{"formula": "hydroxylated rutile SnO2(110) with terminal OH groups at 4.7 per nm² and bridging OH groups at 4.7 per nm²", "case": "In atom (in C2H6In; bonded to 2 C, and to 2 O of the surface) of the adsorbed product of the step O-H* + InMe3 → O-InMe2* + CH4, adsorbed at a surface density of 0.78 × 10¹⁴ per cm²", "xc": "r²SCAN ΔSCF on r²SCAN+rVV10 geometries", "remark": "not checked against measurements; the product may have lower forms", "core-level In 3d5/2 binding-energy shift (relative to In bonded to 3 C in gaseous InMe3) [eV]": -0.63, "initial-state part of the In 3d5/2 shift (relative to In bonded to 3 C in gaseous InMe3) [eV]": 0.44, "final-state (screening) part of the In 3d5/2 shift (relative to In bonded to 3 C in gaseous InMe3) [eV]": -1.07}